DFT results

YCuO3 [Pnma]; r2SCAN; electron mass (along b): 0.87 m_e; electron mass (along c): 2.0 m_e; electron mass (along a): 2.8 m_e
CoMn(PO4)2 [P2_1/m]; r2SCAN+U; electron mass (along b): 1.2 m_e; electron mass (along a): 3.7 m_e
LaBN2 [R-3c]; r2SCAN; electron mass (in the ab plane): 1.0 m_e; electron mass (along c): 0.72 m_e
C44H24N4 [P-1]; r2SCAN+rVV10; electron mass (at 17° from a): 1.7 m_e; electron mass (at 15° from [110]): 2.4 m_e
AcBeZrN3 [P2_1/m]; r2SCAN; electron mass (along b): 0.31 m_e; electron mass (at 7° from c): 0.57 m_e; electron mass (at 7° from the normal to the bc plane): 1.6 m_e
NaNiPaSe3 [Cmcm]; r2SCAN; electron mass (along a): 5.9 m_e
HgCo(CO3)2 [R-3]; r2SCAN+U; electron mass (in the ab plane): 0.64 m_e; electron mass (along c): 5.3 m_e
C12H12N2O3 [P-1]; r2SCAN+rVV10; electron mass (at 3° from [10−1]): 13 m_e; electron mass (at 19° from [101]): 19 m_e